Computed values

Formula, System, Method, Remark, "O 1s binding energy shift without final-state effects, relative to the O average in the defect-free film [eV]", "Initial-state contribution to the O 1s binding energy shift, referenced to the same atom with no defect present [eV]"
amorphous InGaZnO4 of low density (5.53 g/cm³), "O atom (bonded to 2 Ga and 1 Zn; 3.40 Å from the defect) at interstitial H (charge -1; as a hydroxyl; nearest metals In at 2.5 Å, In at 2.7 Å, Ga at 2.9 Å, In at 3.0 Å and Ga at 3.0 Å)", DFT (r2SCAN), "not checked against measurements; a learned potential made the glass; it may ionize in a larger cell; metals trap two of the electrons, and in HSE06 such forms are almost never as stable as charge +1; without the cell's charged background, about 0.2 eV higher per unit of positive charge; with the core hole its sign may differ", -0.16, 0.44